Crystal & Method & Remark & Result \\
\hline
N$_2$* → 2 N* on Mo(111) & harmonic transition-state theory on r²SCAN+rVV10//rev-vdW-DF2 & the same calculation in rev-vdW-DF2 missed its lab check on barriers & log10(k$_1$/s⁻¹), forward step, T = 200 °C 11.0; log10(k$_1$/s⁻¹), forward step, T = 300 °C 11.4; log10(k$_1$/s⁻¹), forward step, T = 400 °C 11.7; log10(k$_{rev}$/s⁻¹) at 300 °C, per site at unit coverages -4.1; log10 of the reaction probability per incident gas molecule at 300 °C 0.0 \\
the reaction cyclo[CCCCHCH]* → CCHCHCC* on Ru(10-15) & harmonic transition-state theory on rev-vdW-DF2 & this method missed its lab check on barriers & log10(k$_1$/s⁻¹), forward step, T = 200 °C 11.5; log10(k$_1$/s⁻¹), forward step, T = 300 °C 11.8; log10(k$_1$/s⁻¹), forward step, T = 400 °C 12.0; log10(k_−1/s⁻¹), reverse step, T = 300 °C 1.3 \\